When a supported Ti_4 cluster on bare WC(0001), W-terminated (lowest heaped or upright form) is calculated with r2SCAN+rVV10 (remark: the program warned about an electronic state), the shortest Ti-Ti distance within the cluster is 2.73 Å, the shortest distance to a surface W atom is 2.72 Å, the net Bader charge on the cluster is 1.97 e, the net Hirshfeld spin moment on the cluster is 5.3 μB and the adhesion energy against the free cluster frozen in this shape (positive if bound) is 10.84 eV.

We ran r2SCAN+rVV10 on titanium cluster containing 4 atoms, supported on molybdenum(110) (lowest heaped or upright form) and found that its shortest Ti-Ti distance within the cluster is 2.74 Å, its shortest distance to a surface Mo atom is 2.56 Å, its net Bader charge on the cluster is 1.97 e, its net Hirshfeld spin moment on the cluster is 4.4 μB and its adhesion energy against the free cluster frozen in this shape (positive if bound) is 11.45 eV.

When titanium cluster containing 4 atoms, supported on iridium(111) (lowest flat-lying form) is calculated with r2SCAN+rVV10, the shortest Ti-Ti distance within the cluster is 3.11 Å, the shortest distance to a surface Ir atom is 2.31 Å, the net Bader charge on the cluster is 4.50 e, the net Hirshfeld spin moment on the cluster is 0.5 μB and the adhesion energy against the free cluster frozen in this shape (positive if bound) is 19.81 eV.

We ran PBEsol on a cluster of 2 Ti atoms on the clean (100) surface of distorted cubic TaN (lowest flat-lying form) (remark: a soft, vacancy-free slab, unlike the real crystal) and found that its shortest Ti-Ti distance within the cluster is 2.51 Å, its shortest distance to a surface N atom is 1.91 Å, its net Bader charge on the cluster is 1.14 e, its net Hirshfeld spin moment on the cluster is 0.8 μB and its adhesion energy against the free cluster frozen in this shape (positive if bound) is 7.12 eV.

When 3-atom Ti cluster on clean W2N(001) in the tetragonal β-Mo2N structure type (lowest flat-lying form) is calculated with PBEsol (remark: the surface is metastable, as it has a lower form), the shortest Ti-Ti distance within the cluster is 2.98 Å, the shortest distance to a surface N atom is 1.91 Å, the net Bader charge on the cluster is 2.30 e, the net Hirshfeld spin moment on the cluster is 0.0 μB and the adhesion energy against the free cluster frozen in this shape (positive if bound) is 13.50 eV.

When a 5-atom Ti cluster on bare TiN(111), ending in Ti (lowest heaped or upright form) is calculated with PBEsol (remark: includes a change of the slab's own moment; the slab's magnetism may be an artefact), the shortest Ti-Ti distance within the cluster is 2.31 Å, the shortest distance to a surface Ti atom is 2.37 Å, the net Bader charge on the cluster is -0.39 e, the net Hirshfeld spin moment on the cluster is 0.0 μB and the adhesion energy against the free cluster frozen in this shape (positive if bound) is 13.15 eV.

We ran r2SCAN+rVV10 on Ti ad-cluster of 4 atoms on a freestanding MoS2 sheet one layer thick, lacking one in 16 of its top S atoms (lowest heaped or upright form) and found that its shortest Ti-Ti distance within the cluster is 2.52 Å, its shortest distance to a surface S atom is 2.40 Å, its net Bader charge on the cluster is 2.18 e, its net Hirshfeld spin moment on the cluster is 3.8 μB and its adhesion energy against the free cluster frozen in this shape (positive if bound) is 7.88 eV.

When a supported Ti_5 cluster on 1L HfS2 (1T polytype) (lowest heaped or upright form) is calculated with r2SCAN+rVV10, the shortest Ti-Ti distance within the cluster is 2.56 Å, the shortest distance to a surface S atom is 2.28 Å, the net Bader charge on the cluster is 4.02 e, the net Hirshfeld spin moment on the cluster is 1.8 μB and the adhesion energy against the free cluster frozen in this shape (positive if bound) is 11.53 eV.

When titanium cluster containing 2 atoms, supported on cobalt(0001) (lowest flat-lying form) is calculated with RPBE, the shortest Ti-Ti distance within the cluster is 3.24 Å, the shortest distance to a surface Co atom is 2.15 Å, the net Bader charge on the cluster is 1.76 e, the net Hirshfeld spin moment on the cluster is 2.0 μB and the adhesion energy against the free cluster frozen in this shape (positive if bound) is 8.00 eV.

We ran r2SCAN+rVV10 on titanium cluster (n = 2) on a bare GaN(10-10) substrate (lowest flat-lying form) and found that its shortest Ti-Ti distance within the cluster is 3.29 Å, its shortest distance to a surface N atom is 1.95 Å, its net Bader charge on the cluster is 2.58 e, its net Hirshfeld spin moment on the cluster is 2.6 μB and its adhesion energy against the free cluster frozen in this shape (positive if bound) is 8.11 eV.

We ran r2SCAN+rVV10 on Ti_2 cluster on Si(100)-(2×1) with H on both dimer atoms, one apiece (lowest form found, including any reaction with the surface) (remark: it reacts with the surface, and a lower structure may well be missing) and found that its shortest Ti-Ti distance within the cluster is 2.57 Å, its shortest distance to a surface H atom is 1.82 Å, its net Bader charge on the cluster is 2.47 e, its net Hirshfeld spin moment on the cluster is 0.2 μB and its adhesion energy against the free cluster frozen in this shape (positive if bound) is 5.82 eV.

We ran r2SCAN+rVV10 on titanium cluster containing 5 atoms, supported on tantalum(110) (lowest heaped or upright form) and found that its shortest Ti-Ti distance within the cluster is 2.51 Å, its shortest distance to a surface Ta atom is 2.49 Å, its net Bader charge on the cluster is 1.83 e, its net Hirshfeld spin moment on the cluster is 3.7 μB and its adhesion energy against the free cluster frozen in this shape (positive if bound) is 14.50 eV.

We ran r2SCAN+rVV10 on graphene with an adsorbed Ti_2 cluster (lowest flat-lying form) and found that its shortest Ti-Ti distance within the cluster is 2.49 Å, its shortest distance to a surface C atom is 2.30 Å, its net Bader charge on the cluster is 1.59 e, its net Hirshfeld spin moment on the cluster is 1.0 μB and its adhesion energy against the free cluster frozen in this shape (positive if bound) is 2.99 eV.

When a 2-atom Ti cluster on Ru(0001), with a full layer of H in fcc hollows (lowest form found, including any reaction with the surface) is calculated with r2SCAN+rVV10 (remark: it reacts with the surface, and a lower structure may well be missing), the shortest Ti-Ti distance within the cluster is 2.92 Å, the shortest distance to a surface H atom is 1.91 Å, the net Bader charge on the cluster is 2.82 e, the net Hirshfeld spin moment on the cluster is 0.0 μB and the adhesion energy against the free cluster frozen in this shape (positive if bound) is 9.51 eV.

When titanium cluster containing 4 atoms, supported on copper(100) (lowest heaped or upright form) is calculated with r2SCAN+rVV10, the shortest Ti-Ti distance within the cluster is 2.55 Å, the shortest distance to a surface Cu atom is 2.50 Å, the net Bader charge on the cluster is 2.15 e, the net Hirshfeld spin moment on the cluster is 4.7 μB and the adhesion energy against the free cluster frozen in this shape (positive if bound) is 8.55 eV.

We ran r2SCAN+rVV10 on a 6-atom Ti cluster on a single sheet of h-BN (lowest flat-lying form) and found that its shortest Ti-Ti distance within the cluster is 2.31 Å, its shortest distance to a surface N atom is 2.15 Å, its net Bader charge on the cluster is 2.48 e, its net Hirshfeld spin moment on the cluster is 2.0 μB and its adhesion energy against the free cluster frozen in this shape (positive if bound) is 5.27 eV.

When Ti cluster with 4 atoms on Ti(0001) (lowest flat-lying form) is calculated with PBEsol (remark: the program warned about an electronic state; the slab's magnetism may be an artefact), the shortest Ti-Ti distance within the cluster is 2.64 Å, the shortest distance to a surface Ti atom is 2.55 Å, the net Hirshfeld spin moment on the cluster is 0.0 μB and the adhesion energy against the free cluster frozen in this shape (positive if bound) is 13.39 eV.

We ran r2SCAN+rVV10 on a 6-atom Ti cluster on α-cristobalite SiO2(101) with 4.9 single silanols per nm² (lowest heaped or upright form) (remark: may include a change of the surface itself) and found that its shortest Ti-Ti distance within the cluster is 2.40 Å, its shortest distance to a surface O atom is 2.05 Å, its net Hirshfeld spin moment on the cluster is 1.7 μB and its adhesion energy against the free cluster frozen in this shape (positive if bound) is 4.50 eV.

When a 3-atom Ti cluster on hydroxylated α-Al2O3(0001), with 15.3 bridging OH per nm² (lowest form found, including any reaction with the surface) is calculated with r2SCAN+rVV10 (remark: it reacts with the surface, and a lower structure may well be missing), the shortest Ti-Ti distance within the cluster is 2.41 Å, the shortest distance to a surface H atom is 1.92 Å, the net Bader charge on the cluster is 4.13 e, the net Hirshfeld spin moment on the cluster is 3.4 μB and the adhesion energy against the free cluster frozen in this shape (positive if bound) is 10.81 eV.